Computed values

When monoclinic Nb2SiSe4 (P2_1/c) is calculated with r2SCAN + SOC, the r2SCAN gap with SOC is 0.23 eV. When barite-type RbClO4 is calculated with r2SCAN + SOC, the r2SCAN gap with SOC is 6.65 eV. We ran r2SCAN + SOC on monoclinic C11H13BrO3 (C2) and found that its r2SCAN gap with SOC is 4.24 eV. When BaYbI4 (P2/m) is calculated with r2SCAN + SOC, the r2SCAN gap with SOC is 0.18 eV. We ran r2SCAN + SOC on RbK3Mo2O8 (P-3m1) and found that its r2SCAN gap with SOC is 5.01 eV. When rhombohedral Cs2LiGa3F12 (R-3m) is calculated with r2SCAN + SOC, the r2SCAN gap with SOC is 6.61 eV. We ran r2SCAN + SOC on monoclinic Tl2Ag2HfSe4 (C2/m) and found that its r2SCAN gap with SOC is 0.73 eV. We ran r2SCAN + SOC on triclinic C13H15BrNO5Re (P-1) and found that its r2SCAN gap with SOC is 2.95 eV.